DFT results

1. gas-phase reaction Al(N(CH3)2)2Br → Al(N(CH3)2)Br + N(CH3)2: ωB97M(2)//PBE0-D3(BJ) (remark: not checked against measurements) ΔrH(298 K) 381.3 kJ/mol
2. the gas-phase reaction Co(Me-amd)2 → Co(Me-amd)(CH3) + CH3NCNCH3, Me-amd: N,N'-dimethylacetamidinate: ωB97M(2)//PBE0-D3(BJ) (remark: not checked against measurements; a ground state's spin is unsure) ΔrH(298 K) 238.8 kJ/mol
3. gas-phase reaction SnEt4 → SnHEt3 + C2H4: CCSD(T)//PBE0-D3(BJ) (remark: not checked against measurements) ΔH_rxn at 298 K 106.7 kJ/mol
4. gas-phase reaction Al(OtBu)3 + HF → AlF(OtBu)2 + tBuOH: ωB97M-V//PBE0-D3(BJ) (remark: not checked against measurements) ΔH_rxn at 298 K -39.7 kJ/mol, ΔG_rxn at 298 K and 1 bar -55 kJ/mol, ΔG_rxn at 500 K and 1 bar -68 kJ/mol, ΔG_rxn at 700 K and 1 bar -81 kJ/mol
5. gas-phase reaction Ir(EtCp)(C2H4)2 + NH3 → Ir(NH2)(C2H4)2 + EtCpH: CCSD(T)//PBE0-D3(BJ) (remark: not checked against measurements) ΔH_rxn at 298 K 228.3 kJ/mol
6. the gas-phase reaction La(NEt2)3 → La(NHEt)(NEt2)2 + C2H4: PBE0-D3(BJ) (remark: not checked against measurements) ΔH_rxn at 298 K 95.2 kJ/mol, entropy of reaction at 298 K and 1 bar 179 J/(mol K)
7. formation of SiF3 and CH3F from SiF4 and CH3 via gas-phase abstraction: PW6B95-D3(BJ)//ωB97X-D3(BJ) ΔrH(298 K) 206.7 kJ/mol
8. gas-phase conversion of WCl5 to W(SiHCl2)Cl4 via silylation by SiH2Cl2 with release of HCl: ωB97M-V//ωB97X-D3(BJ) (remark: not checked against measurements; strong spin-orbit coupling is left out) ΔrH(298 K) 61.3 kJ/mol, Gibbs free energy of the products relative to the reactants at 100 °C and 1 bar 66.6 kJ/mol, Gibbs free energy of the products relative to the reactants at 200 °C and 1 bar 68.1 kJ/mol, Gibbs free energy of the products relative to the reactants at 300 °C and 1 bar 69.5 kJ/mol, Gibbs free energy of the products relative to the reactants at 400 °C and 1 bar 70.8 kJ/mol
9. gas-phase reaction ZrEtCl3 → ZrHCl3 + C2H4: PBE0-D3(BJ) (remark: not checked against measurements) ΔH_rxn at 298 K 155.5 kJ/mol, entropy of reaction at 298 K and 1 bar 138 J/(mol K)
10. gas-phase conversion of Co(CH2CHCH2)(CO)3 to Co(SiH3)(CO)3 via silylation by Si2H6 with release of SiH3CH2CHCH2: PW6B95-D3(BJ)//ωB97X-D3(BJ) (remark: not checked against measurements) ΔrH(298 K) 29.6 kJ/mol
11. gas-phase reaction MoOF4 + cyclo[OSiH2OSiH2OSiH2OSiH2] → MoO(OSiH2OSiH2OSiH2OSiH2F)F3, second reactant: a molecular model of a siloxane ring of four Si; surface modeled: silica: ωB97M-V//ωB97X-D3(BJ) (remark: not checked against measurements; the new group bends back onto the metal, which a surface may not allow) ΔrH(298 K) -72.9 kJ/mol, Gibbs free energy of the products relative to the reactants at 100 °C and 1 bar -5.2 kJ/mol, Gibbs free energy of the products relative to the reactants at 200 °C and 1 bar 12.6 kJ/mol, Gibbs free energy of the products relative to the reactants at 300 °C and 1 bar 30.0 kJ/mol, Gibbs free energy of the products relative to the reactants at 400 °C and 1 bar 47.2 kJ/mol
12. the gas-phase reaction MoOF4 → MoOF3 + F: ωB97M-V//PBE0-D3(BJ) ΔrH(298 K) 416.6 kJ/mol
13. gas-phase reaction CH3CH(OH)CH2NCH2 → CH3C(CH2)OH + CH2NH: ωB97M(2)//PBE0-D3(BJ) (remark: not checked against measurements) ΔrH(298 K) 66.4 kJ/mol
14. gas-phase reaction CoF2 → CoF + F: CCSD(T)//PBE0-D3(BJ) (remark: the program warned about an electronic state; a large T1 diagnostic) ΔrH(298 K) 533.8 kJ/mol
15. the gas-phase reaction CH3CH2CCH → CH3CHCCH + H: ωB97M-V//PBE0-D3(BJ) (remark: not checked against measurements) ΔrH(298 K) 366.8 kJ/mol
16. vapor-phase conversion of TaBr5 and SiH2Cl2 into TaBr4Cl and SiH2BrCl by exchange of ligands: ωB97M-V//ωB97X-D3(BJ) (remark: not checked against measurements) ΔrH(298 K) 1.0 kJ/mol, Gibbs free energy of the products relative to the reactants at 100 °C and 1 bar -4.3 kJ/mol, Gibbs free energy of the products relative to the reactants at 200 °C and 1 bar -6.0 kJ/mol, Gibbs free energy of the products relative to the reactants at 300 °C and 1 bar -7.6 kJ/mol, Gibbs free energy of the products relative to the reactants at 400 °C and 1 bar -9.3 kJ/mol
17. gas-phase reaction cyclo[C(CH(CH3)2)CH2CH2CH(CH3)CH2CH] → cyclo[C(CHCH3)CH2CH2CH(CH3)CH2CH] + CH3: r2SCAN+rVV10//PBE0-D3(BJ) ΔrH(298 K) 269.9 kJ/mol
18. gas-phase reaction Al(iPr-amd)(CH3)2 → Al(iPr-amd) + C2H6, iPr-amd: N,N'-diisopropylacetamidinate: r2SCAN-D4//PBE0-D3(BJ) (remark: not checked against measurements) ΔrH(298 K) 207.4 kJ/mol
19. the gas-phase reaction SiBr4 + HF → SiFBr3 + HBr: PBE0-D3(BJ) ΔH_rxn at 298 K -42.1 kJ/mol, entropy of reaction at 298 K and 1 bar 16 J/(mol K)
20. gas-phase reaction Si(CH3)3(OCH3) + SiH3NHSiH3 → Si(CH3)3(N(SiH3)2) + CH3OH, second reactant: a molecular model of an imide bridge; surface modeled: silicon nitride: ωB97M-V//ωB97X-D3(BJ) (remark: not checked against measurements) ΔrH(298 K) 31.4 kJ/mol, Gibbs free energy of the products relative to the reactants at 100 °C and 1 bar 40.9 kJ/mol, Gibbs free energy of the products relative to the reactants at 200 °C and 1 bar 42.9 kJ/mol, Gibbs free energy of the products relative to the reactants at 300 °C and 1 bar 44.9 kJ/mol, Gibbs free energy of the products relative to the reactants at 400 °C and 1 bar 46.7 kJ/mol
21. gas-phase reaction SbF3 + NH3 → SbF2(NH2) + HF: r2SCAN-D4//PBE0-D3(BJ) (remark: not checked against measurements) ΔH_rxn at 298 K 65.3 kJ/mol
22. the gas-phase insertion Al(CH3)2Cl + SiH2 → Al(SiH2CH3)(CH3)Cl: PBE0-D3(BJ)//ωB97X-D3(BJ) ΔrH(298 K) -240.2 kJ/mol
23. the gas-phase abstraction TiBr4 + H → TiBr3 + HBr: PW6B95-D3(BJ)//ωB97X-D3(BJ) (remark: the same calculation in ωB97M-V missed its lab check on transition metals' reaction enthalpies) ΔrH(298 K) -65.6 kJ/mol
24. the gas-phase reaction Ru(cyclo[CHCHCHCHN])(EtCp) + C6H5OH → Ru(OC6H5)(EtCp) + cyclo[CHCHCHCHNH], second reactant: a molecular model of a phenolic hydroxyl; surface modeled: an oxidised carbon mask, or a resist: PW6B95-D3(BJ)//ωB97X-D3(BJ) (remark: not checked against measurements; the new group bends back onto the metal, which a surface may not allow) ΔrH(298 K) 124.5 kJ/mol
25. gas-phase reaction Nb(OEt)5 + NH3 → Nb(NH2)(OEt)4 + EtOH: CCSD(T)//PBE0-D3(BJ) (remark: not checked against measurements) ΔH_rxn at 298 K 51.5 kJ/mol
26. the gas-phase reaction TeH(vinyl) → TeH2 + C2H2: ωB97M-V//PBE0-D3(BJ) (remark: not checked against measurements) ΔH_rxn at 298 K 137.3 kJ/mol, ΔG_rxn at 298 K and 1 bar 101 kJ/mol, ΔG_rxn at 500 K and 1 bar 75 kJ/mol, ΔG_rxn at 700 K and 1 bar 50 kJ/mol
27. gas-phase reaction cyclo[C(C(CH2)(CH3))CHCHC(CH3)CHCH] → cyclo[C(C(CH2)(CH3))CHCHC(CH2)CHCH] + H: r2SCAN-D4//PBE0-D3(BJ) (remark: not checked against measurements) ΔrH(298 K) 346.0 kJ/mol
28. gas-phase oxidative addition of H2 to Ru(CO)4 to form RuH2(CO)4: ωB97M-V//ωB97X-D3(BJ) (remark: this method missed its lab check on transition metals' reaction enthalpies) ΔrH(298 K) -125.7 kJ/mol, Gibbs free energy of the products relative to the reactants at 100 °C and 1 bar -78.2 kJ/mol, Gibbs free energy of the products relative to the reactants at 200 °C and 1 bar -65.3 kJ/mol, Gibbs free energy of the products relative to the reactants at 300 °C and 1 bar -52.3 kJ/mol, Gibbs free energy of the products relative to the reactants at 400 °C and 1 bar -39.2 kJ/mol
29. gas-phase reaction MoCl4(NCMe)2 + SiH4 → MoHCl3(NCMe)2 + SiH3Cl, NCMe: acetonitrile: ωB97M-V//PBE0-D3(BJ) (remark: not checked against measurements) ΔH_rxn at 298 K 18.4 kJ/mol, ΔG_rxn at 298 K and 1 bar 12 kJ/mol, ΔG_rxn at 500 K and 1 bar 8 kJ/mol, ΔG_rxn at 700 K and 1 bar 4 kJ/mol
30. gas-phase reaction Li(OEt) → LiH + MeCHO: CCSD(T)//PBE0-D3(BJ) (remark: not checked against measurements) ΔH_rxn at 298 K 209.4 kJ/mol
31. gas-phase reaction Ga(vinyl)Cl2 → GaHCl2 + C2H2: ωB97M-V//PBE0-D3(BJ) (remark: not checked against measurements) ΔH_rxn at 298 K 176.6 kJ/mol, ΔG_rxn at 298 K and 1 bar 136 kJ/mol, ΔG_rxn at 500 K and 1 bar 106 kJ/mol, ΔG_rxn at 700 K and 1 bar 76 kJ/mol
32. gas-phase reaction Mg(OMe)2 + H2O → Mg(OH)(OMe) + MeOH: ωB97M(2)//PBE0-D3(BJ) (remark: not checked against measurements) ΔH_rxn at 298 K -0.7 kJ/mol